Calculated properties

The V_Si–C_Si complex in 4H-SiC (4H polytype, charge -1, Cs symmetry, atom: the defect's C, with 4 C as neighbours) was studied in r²SCAN (remark: the ground state's spin is unsure), where its on-site force constant (stiffest axis, with all other atoms held) equals 25.7 eV/Å², its on-site force constant (middle axis, with all other atoms held) equals 20.4 eV/Å² and its on-site force constant (softest axis, with all other atoms held) equals 16.8 eV/Å².
Within r²SCAN, Mg_Si in diamond cubic Si (charge -2, Td symmetry, atom: the defect's Mg, with 4 Si as neighbours) is found to have an on-site force constant (stiffest axis, with all other atoms held) of 8.65 eV/Å², an on-site force constant (middle axis, with all other atoms held) of 8.63 eV/Å² and an on-site force constant (softest axis, with all other atoms held) of 8.30 eV/Å².